Compound, Symmetry, System, Theory, Result
Be3HgTe4, P-43m, +3% biaxial strain in the (110) plane, DFT-LDA, lowest q = 0 optical phonon frequency ν_opt (minus sign if imaginary) 52.75 cm-1
YZrSn, P4/nmm, -, optB88-vdW, lowest q = 0 optical phonon frequency ν_opt (minus sign if imaginary) 72.79 cm-1
Ta2AlC, R-3m, -, PET-MAD-S 1.6 (machine-learned potential), lowest q = 0 optical phonon frequency ν_opt (minus sign if imaginary) 125.0 cm-1
MnPd2In, Fm-3m, -0.75% biaxial strain in the (001) plane, r2SCAN meta-GGA, lowest q = 0 optical phonon frequency ν_opt (minus sign if imaginary) 108.5 cm-1
NiGaO3, P63/mmc, -1% biaxial strain in the (11-20) plane, DFT (PBEsol), lowest q = 0 optical phonon frequency ν_opt (minus sign if imaginary) 88.77 cm-1
Pt2RhCu3, P4/mmm, -, MACE-MPA-0 (machine-learned potential), lowest q = 0 optical phonon frequency ν_opt (minus sign if imaginary) 61.11 cm-1
Li2ThPbSe4, P2/m, -, r2SCAN meta-GGA, lowest q = 0 optical phonon frequency ν_opt (minus sign if imaginary) -33.67 cm-1; mean high-frequency relative permittivity 7.087; direction-averaged n(0) 2.662
NbWMoSi6, Fmm2, -, DFT (PBEsol), lowest q = 0 optical phonon frequency ν_opt (minus sign if imaginary) 144.2 cm-1; λ 0.216; electron mean free path at 300 K 11.49 nm